Simulation summary

Lu6Ni9Zn14 in Fm-3m was studied in DFT (r2SCAN), where its density equals 9.61 g/cm³, its energy above competing phases equals 23 meV/atom, its cohesive energy equals 3.44 eV/atom and its states at Fermi level equals 0.51 per eV per atom. Within DFT (r2SCAN), GdScTa₂B₆ in Amm2, orthorhombic is found to have a magnetic moment of 0.0 μB per atom. NaBeSb in P-6m2, hexagonal was studied in HSEsol, where its formation energy equals -0.2 eV per atom. Li₂Ta₂N₃ in P6₃/mmc, hexagonal was studied in DFT (r2SCAN), where its formation energy equals -1.1 eV per atom.